Computed values

Formula & Space group & System & Method & Calculated band gap [eV] \\
\hline
LuOF (lutetium oxide fluoride) & R$\bar{3}$m & (0001) surface, film 18.6 angstroms in thickness & PBEsol+D3(BJ) & 4.67 \\
ordered BiSbSe$_{1.5}$Te$_{1.5}$ & C2/m & two-dimensional crystal, 2-layer-thick film & r²SCAN+D4 & 0.55 \\
ordered Cd$_{0.5}$Hg$_{0.5}$S$_{0.75}$Se$_{0.25}$ & P3m1 & - & DFT-PBE & 0.00 \\
Fe$_3$Ni$_2$ & C2/m & (100) surface, film 11.3 angstroms in thickness & DFT (LDA) & 0.00 \\